formula, space group, method, result
V2Mo, P-3m1, PET-MAD-S 1.6 (machine-learned potential), modulus of rigidity (Hill average) 57.35 GPa; polycrystalline Young's modulus (Hill) 154.5 GPa; elastic stiffness coefficient c11 231.4 GPa; elastic stiffness coefficient c12 120.4 GPa; elastic stiffness coefficient c13 142.7 GPa; elastic stiffness coefficient c33 243.5 GPa
Zr2CS, R3m, DFT (PBEsol), modulus of rigidity (Hill average) 126.4 GPa; polycrystalline Young's modulus (Hill) 307.5 GPa; elastic stiffness coefficient c11 325.5 GPa; elastic stiffness coefficient c12 90.65 GPa; elastic stiffness coefficient c13 113.0 GPa; elastic stiffness coefficient c33 342.7 GPa
Cu₆MgAl, P-6m2, PET-OMAD-S (machine-learned potential), modulus of rigidity (Hill average) 50.71 GPa; polycrystalline Young's modulus (Hill) 133.2 GPa; elastic stiffness coefficient c11 187.9 GPa; elastic stiffness coefficient c12 90.28 GPa; elastic stiffness coefficient c13 71.41 GPa; elastic stiffness coefficient c33 226.8 GPa
NaAlP₂Se₃S₃, P1, vdW-DF2, modulus of rigidity (Hill average) 12.33 GPa; polycrystalline Young's modulus (Hill) 31.54 GPa; highest Γ-point phonon frequency of the simulation cell 477.1 cm-1; Poisson's ratio (Voigt–Reuss–Hill average) 0.279